{"compound": "amorphous SiO2 of low density", "system": "one CO molecule", "method": "transition-state theory on rev-vdW-DF2 on r²SCAN+rVV10 geometries", "remark": "not checked against measurements; the glass is a bond-switching model; uncertain by an order of magnitude or more; a real film may be far more permeable", "decadic logarithm of the gas permeability coefficient in mol/(m s Pa), low-concentration limit, 25 °C, median of 5 model cells": -14.5, "decadic logarithm of the gas permeability coefficient in mol/(m s Pa), low-concentration limit, 200 °C, median of 5 model cells": -14.5, "decadic logarithm of the gas permeability coefficient in mol/(m s Pa), low-concentration limit, 400 °C, median of 5 model cells": -14.4, "decadic logarithm of the gas permeability coefficient in mol/(m s Pa), low-concentration limit, 900 °C, median of 5 model cells": -14.1}
{"compound": "OH-terminated amorphous InGaZnO4 (6.9 OH/nm²)", "system": "reaction O-H* + O-AlMe2* → (O)2AlMe* + CH4 (later ligand exchange; following O-H* + AlMe3 → O-AlMe2* + CH4; the grafted Al is bonded to one O and one OH of the surface), A = 1.16 nm² per surface cell", "method": "transition-state theory on HSE06-D3(BJ)//r²SCAN+rVV10", "remark": "r2SCAN+rVV10 missed its lab check on barriers; one patch of a glass that a learned potential made", "log10 of the rate constant in s⁻¹ at 100 °C": -1.6, "log10 of the rate constant in s⁻¹ at 200 °C": 1.1, "log10 of the rate constant in s⁻¹ at 300 °C": 2.9, "log10 of the rate constant in s⁻¹ at 400 °C": 4.1}
{"compound": "amorphous indium gallium oxide with an atomic In:Ga ratio of 1:1", "system": "Ga atom (bonded to 4 O at 1.82 to 1.88 Å) (the higher in coupling of 2 such), quenched, defect-free, sample ID 3", "method": "r²SCAN with semicore states", "remark": "such values missed their lab check; a learned potential made the glass", "⁷¹Ga quadrupolar coupling constant C_Q [MHz]": 7.9}
{"compound": "α-Al2O3", "space_group": "R-3c", "system": "interstitial Ir, charge -1", "method": "r2SCAN", "remark": "such values missed their lab check", "O 1s EB(defective) − EB(pristine) in the initial-state picture for an atom 1.0 Å from the defect centre [eV]": -1.09, "O 1s EB(defective) − EB(pristine) in the initial-state picture for an atom 2.6 Å from the defect centre [eV]": -0.29, "initial-state O 1s ΔBE referenced to the defect-free host (1 atom, distance to defect center 2.7 Å, algebraic minimum over 2 nonequivalent sites at that distance) [eV]": -0.58, "initial-state O 1s core-level binding energy shift relative to the pristine crystal for an atom 2.7 Å from the defect center (higher value of 2 inequivalent site types at that distance) [eV]": -0.24, "initial-state O 1s core-level binding energy shift relative to the pristine crystal, averaged over 2 atoms at 2.9 Å from the defect center (lower value of 2 inequivalent site types at that distance) [eV]": -0.83, "initial-state O 1s core-level binding energy shift relative to the pristine crystal for an atom 2.9 Å from the defect center (higher value of 2 inequivalent site types at that distance) [eV]": -0.24}
{"compound": "clean Co(0001)", "system": "reaction CoCp2 → Co(C5H5)* + C5H5* (CoCp2 = bis(cyclopentadienyl)cobalt) at a full inhibitor layer of acetylacetone (enol) (bound by Hacac → C5H7O2* + ½ H2; 2.7 per nm²), 10 Pa gas pressure, 1.47 nm² cell", "method": "transition-state theory on optB88-vdW//r²SCAN+rVV10", "remark": "not checked against measurements; a structure isn't fully relaxed; a surface atom is drawn up, over an unknown barrier; from a constrained structure, not a true saddle; the inhibitors move aside, over an unknown barrier; with estimated vibrations", "log10[k(250 °C)/s⁻¹] for the adsorbed precursor state reacting": -34.3}
{"compound": "the gas-phase dissociative electron attachment e⁻ + Nb(OH)2 → Nb(OH) + OH⁻", "method": "CCSD(T)//ωB97X-D3(BJ)", "remark": "not checked against measurements", "thermodynamic energy threshold E_thr at 0 K [eV]": 3.91}
{"compound": "reaction Ru(dmbd)(CO)3* → Ru(CH3C(CH)C(CH2)CH3)(CO)3* + H* on Ru/Si-terminated CsCl-type RuSi(110) precovered with 1.2 dmbd per nm²", "system": "1.7 nm² cell, dmbd: 2,3-dimethylbutadiene", "method": "rev-vdW-DF2", "C-H bond length in the transition state (breaking bond) [Å]": 1.92, "transition-state imaginary-mode wavenumber with immobile slab atoms, sign dropped [cm^-1]": 390, "net Bader charge on the adsorbate in the activated complex [e]": -0.37, "zero-point energy correction to the forward activation energy [eV]": -0.19}
{"compound": "amorphous In-Ga-Zn oxide (In:Ga:Zn = 4:1:1)", "system": "O atom (bonded to 3 In and 1 Zn; 3.91 Å from the defect) at interstitial H (charge -1; as a hydroxyl; nearest metals Zn at 2.5 Å, In at 2.8 Å, In at 2.8 Å, Ga at 3.0 Å and Ga at 3.1 Å)", "method": "r2SCAN", "remark": "not checked against measurements; a learned potential made the glass; it may ionize in a larger cell; metals trap two of the electrons, and in HSE06 such forms are almost never as stable as charge +1; without the cell's charged background, about 0.2 eV higher per unit of positive charge; with the core hole its sign may differ", "initial-state O 1s core-level shift (CLS) from the mean O binding energy in the defect-free film [eV]": 0.28, "ΔEB(O 1s, initial state) with respect to the same site in the defect-free cell [eV]": 0.13}
{"compound": "the gas-phase dissociation TiH3⁺ (rearranged) → TiH2 + H⁺", "method": "ωB97M-V//ωB97X-D3(BJ)", "remark": "not checked against measurements", "ΔE_diss(0 K) [eV]": 8.91}
{"compound": "amorphous indium zinc oxide with an atomic In:Zn ratio of 1:5", "system": "In atom (neighbours O at 2.11, 2.13, 2.19 and 2.19 Å; nearest metal Zn at 3.05 Å; 1.94 Å from the defect) with the most spin in its sphere at an O vacancy (charge +1; the missing O was bonded to 3 In; nearest metals In at 1.9 Å, In at 2.2 Å, In at 2.9 Å, Zn at 3.1 Å and Zn at 3.2 Å)", "method": "r2SCAN", "remark": "a learned potential made the glass; it may ionize in a larger cell; this form is never the stable one in HSE06", "integrated s spin density within the atom's PAW sphere [electrons]": 0.059, "np↑ − np↓ within the atomic PAW sphere [electrons]": 0.042, "d-projected spin population within the atomic PAW sphere [electrons]": 0.012}
{"compound": "amorphous indium zinc oxide with an atomic In:Zn ratio of 5:1", "system": "O atom (neighbours In at 2.12 Å (which has 6 O), In at 2.15 Å (5 O), In at 2.16 Å (6 O), In at 2.22 Å (6 O)), quenched, defect-free, sample ID 1", "method": "r2SCAN", "remark": "not checked against measurements; a learned potential made the glass", "initial-state O 1s core-level shift (CLS) from the mean O binding energy in the defect-free film [eV]": 0.21}
{"compound": "acetylacetone (enol) adsorbed on hydroxylated bixbyite Y2O3(111), with 3.1 bridging OH per nm²", "system": "coverage 0.52 per nm², intact", "method": "r²SCAN+rVV10", "remark": "at best metastable, as a reacted form is lower in r2SCAN+rVV10", "net Bader charge of the adsorbate [e]": -0.33, "vacuum-level change caused by the adsorbate [eV]": 0.18}